Computed values

crystal & space group & case & method & work function φ [eV] \\
\hline
tetragonal Hf2Ge & No. 140 & (101) facet, 4.1 Å thick film & r2SCAN meta-GGA & 3.72 \\
C14 Laves phase ScTc2 & - & (10-10) facet, 9.0 Å thick film & WC & 3.66 \\
YCo2BGe & - & (100) surface slab, ~7 Å thick, indexed on the ordered crystal's axes, outermost Co replaced by Ni & HSE06 hybrid DFT & 3.55 \\
LaGa2Al4 & Cmmm & (100) surface, 6.3 Å film & DFT (PBEsol) & 3.99 \\
tetragonal NbIr5Ga4 & No. 123 & (110) facet, 6.2 Å thick film & DFT (PBEsol) & 4.91 \\
La3ZnN & - & (11-20) film, about 11 Å thick (on the ordered crystal's own axes) & WC & 1.25 \\
tetragonal ordered YAs0.2Sb0.8 & No. 139 & (100) facet, 6.4 Å thick film & r2SCAN meta-GGA & 3.95 \\
Fe2Al3 & I4/mmm & (001) surface, 7.1 Å film & DFT-LDA & 3.41 \\